| Crystal | Space group | Case | Functional | Remark | ¹⁷⁷Hf isotropic hyperfine parameter a_iso [MHz] | ¹⁷⁷Hf anisotropic hyperfine parameter b (A∥ = a + 2b) [MHz] |
|---|---|---|---|---|---|---|
| orthorhombic HfO2 | Pca21 | La_Hf-La_Hf associate, charge -1, spin 1/2, about C1 symmetry, nucleus: Hf with 7 O at 2.10 to 2.15 Å, 2.13 Å from the atom with the most spin | r²SCAN on HSE06 geometries | this charge is never the stable one; the defect's images may have set the spin's place; the electron may be partly the host's own; the isotropic part lacks core polarization | -15.7 | -0.46 |